| compound | theory | W$_{sep}$ [J/m²] | d$_{min}$ (film–substrate) [Å] | dipole-induced potential shift at the interface [eV] |
|---|---|---|---|---|
| 4H SiC (0001)A on top of monoclinic MnPS$_{3}$ (001) | r2SCAN+rVV10 | 1.40 | 1.66 | 0.705 |